formula	symmetry	functional	result
ordered CsCdAs0.5P0.5	P4mm	r²SCAN+rVV10	shortest Cd–P bond length 2.74 angstrom; shortest Cd–As bond length 2.79 angstrom; shortest Cs–As bond length 3.57 angstrom; shortest Cs–P bond length 3.57 angstrom
CaMgO6Pu	P-31c	r2SCAN	electron effective mass for density of states calculations 25 m_0; 300 K effective density of conduction-band states N_C 3.2e+21 cm^-3; energy separation to the next conduction band 0.00 eV; hole eff. mass 4.6 m_0; m_dh* 4.5 m_0; effective DOS N_v (T = 300 K) 2.4e+20 cm^-3
ClSSi	P-1	r²SCAN+rVV10	electron effective mass for density of states calculations 1.1 m_0; 300 K effective density of conduction-band states N_C 2.8e+19 cm^-3; energy separation to the next conduction band 0.94 eV; hole eff. mass 0.92 m_0; m_dh* 1.7 m_0; effective DOS N_v (T = 300 K) 5.8e+19 cm^-3
Ni2Sc3Zr2	C2/m	r2SCAN	total magnetic moment per atom 0.00 μB/atom
LaPdCuAl	R3m	r2SCAN	V_zz(La) -10.7 ×10²¹ V/m²; La-site field-gradient asymmetry parameter 0.00; absolute value of the nuclear quadrupole coupling constant of lanthanum 53.3 MHz; highest pure quadrupole resonance frequency of lanthanum 11.4 MHz; V_zz(Pd) 13.4 ×10²¹ V/m²; Pd-site field-gradient asymmetry parameter 0.00
Ba2ClHI2	P-4m2	r²SCAN+rVV10	electron effective mass for density of states calculations 0.55 m_0; 300 K effective density of conduction-band states N_C 1e+19 cm^-3; energy separation to the next conduction band 0.53 eV; hole eff. mass 2.7 m_0; m_dh* 5.8 m_0; effective DOS N_v (T = 300 K) 3.5e+20 cm^-3
PdSc2Zn5	Cmcm	r2SCAN	ρλ product along the least favorable axis 23.0 ×10⁻¹⁶ Ω m²
BiFO2Sr	P2_1/m	r2SCAN	formation energy relative to the convex hull 43 meV/atom; cohesive energy (E_coh) 4.66 eV atom⁻¹; crystallographic density D_x 6.10 g/cm3; heat of formation with spin-orbit effects included -2.451 eV atom⁻¹
B2Ta2V	P4/mbm	r2SCAN	atomic volume 11.6 Å³/atom
Ir3O12Ra4Y	R-3m	r2SCAN	shortest Ir–O bond length 1.96 angstrom; shortest Y–O bond length 2.22 angstrom; shortest Ra–O bond length 2.95 angstrom
C17H16N2	P-1	r²SCAN+rVV10	atomic volume 9.1 Å³/atom
AsBiCa2Ga	P2_1/m	r²SCAN+rVV10	imaginary dielectric function ε_2 (interband only) at 3 eV 12; imaginary dielectric function ε_2 (interband only) at 5 eV 8.1
Rh7Zr	Fm-3m	r2SCAN	Drude plasma energy ħΩ_p 6.63 eV; √⟨v_F²⟩ 5.37 ×10⁵ m/s; interconnect figure of merit ρλ 6.32 ×10⁻¹⁶ Ω m²
potassium cuprate(III) (KCuO2)	Cmcm	r²SCAN shifted to the HSE06 gap	RI at 589 nm (along a) 1.54; RI at 589 nm (along b) 1.97; refractive index n in the crystallographic c direction at λ = 589 nm 2.27
Ba3La2Nb2O15Ti2	P-3m1	r²SCAN shifted to the HSE06 gap	RI (long-wavelength limit) 2.19; optical dielectric constant 4.82; refractive index at a wavelength of 589 nm 2.26; long-wavelength Δn 0.085; optical anisotropy Δn (589 nm) 0.094; Abbe number 25
Ba8Pt2RhSn	Cmmm	r2SCAN	shortest Ba–Rh bond length 3.01 angstrom; shortest Ba–Pt bond length 3.16 angstrom; shortest Ba–Sn bond length 3.43 angstrom